{"formula": "reaction MoCl2* + H* → MoCl* + HCl* on Mo/Si-terminated tetragonal MoSi2(110)", "xc": "rev-vdW-DF2", "remark": "this method missed its lab check", "energy barrier measured from the isolated adsorbed reactants [eV]": 1.79}